First-principles data

r²SCAN+rVV10 run on PuBa3Se7 [Imm2, orthorhombic] finished: average electron effective mass = 14.00 m_0
r2SCAN run on RuLiCs2H6 [P-3m1, trigonal] finished: average electron effective mass = 8.50 m_0